First-principles data

Calculations on NaTmBr4 in P2/m, #10 with r2SCAN+rVV10 yield a valence-band density-of-states effective mass of 3.0 mₑ, a valence band effective density of states Nv at 300 K of 1.3e+20 per cm³ and a VB1–VB2 splitting of 0.00 eV.
With r2SCAN+rVV10, we obtain for Ge3AsP2 in C2/m, #12 a valence-band density-of-states effective mass of 0.86 mₑ, a valence band effective density of states Nv at 300 K of 2e+19 per cm³ and a VB1–VB2 splitting of 0.51 eV.
Calculations on Sb2Se3 in P2_1/c, #14 with r2SCAN+rVV10 yield a valence-band density-of-states effective mass of 1.2 mₑ, a valence band effective density of states Nv at 300 K of 3.4e+19 per cm³ and a VB1–VB2 splitting of 0.16 eV.
With r2SCAN+rVV10, we obtain for C17H14CuN5S in P-1, #2 a valence-band density-of-states effective mass of 10 mₑ, a valence band effective density of states Nv at 300 K of 8.2e+20 per cm³ and a VB1–VB2 splitting of 0.16 eV.
With r2SCAN+rVV10, we obtain for SrCu2F8 in C2/m, #12 a valence-band density-of-states effective mass of 12 mₑ, a valence band effective density of states Nv at 300 K of 1e+21 per cm³ and a VB1–VB2 splitting of 0.02 eV.
With r2SCAN+rVV10, we obtain for GdScCl6 in C2 a valence-band density-of-states effective mass of 1.8 mₑ, a valence band effective density of states Nv at 300 K of 6.3e+19 per cm³, a separation of the two highest valence bands in the VBM spin channel of 0.14 eV and an E_VBM − E_VBM(opposite spin) of 0.12 eV.
With r2SCAN+rVV10, we obtain for RhIrCl6 in C2, #5 a valence-band density-of-states effective mass of 3.1 mₑ, a valence band effective density of states Nv at 300 K of 1.4e+20 per cm³ and a VB1–VB2 splitting of 0.09 eV.
Calculations on BeHBr in Cmc2_1, #36 with r2SCAN+rVV10 yield a valence-band density-of-states effective mass of 4.9 mₑ, a valence band effective density of states Nv at 300 K of 2.7e+20 per cm³ and a VB1–VB2 splitting of 0.00 eV.
With r2SCAN+rVV10, we obtain for CH4AgClN2S in Pbca, #61 a valence-band density-of-states effective mass of 4.7 mₑ, a valence band effective density of states Nv at 300 K of 2.6e+20 per cm³ and a VB1–VB2 splitting of 0.00 eV.
Calculations on MgN2I2 in C2/m, #12 with r2SCAN+rVV10 yield a valence-band density-of-states effective mass of 5.2 mₑ, a valence band effective density of states Nv at 300 K of 3e+20 per cm³ and a VB1–VB2 splitting of 0.00 eV.
Calculations on GaGeBr in Cmcm with r2SCAN+rVV10 yield a valence-band density-of-states effective mass of 0.60 mₑ, a valence band effective density of states Nv at 300 K of 1.2e+19 per cm³ and a VB1–VB2 splitting of 1.27 eV.
Calculations on Co(SH)S in P2_1/m, #11 with r2SCAN+rVV10 yield a valence-band density-of-states effective mass of 4.3 mₑ, a valence band effective density of states Nv at 300 K of 2.3e+20 per cm³ and a VB1–VB2 splitting of 0.02 eV.